Formula	Symmetry	Theory	Enthalpy of formation [eV/atom]	experiment
Li2 Mg1 S2	P-3m1	hybrid DFT (HSE06)	-1.49	-
germanium carbide (GeC)	R-3m	DFT (r2SCAN)	0.51	-
Cu1 Ge1 Li1	P4/nmm	r2SCAN+rVV10	-0.13	-
Al2 Cu3 Y1	Cmmm	DFT (r2SCAN)	-0.45	-
Mg1 N3 Ti2	Immm	DFT (r2SCAN)	-1.70	-
Ba2 I2 O1	Ibam	DFT (r2SCAN)	-2.49	-
NaSc4Se5	R-3m	r2SCAN+rVV10	-1.84	-
rutile zinc fluoride	P42/mnm	DFT (r2SCAN)	-2.59	formation enthalpy -764.4 kJ/mol (298 K, fluorine bomb calorimetry)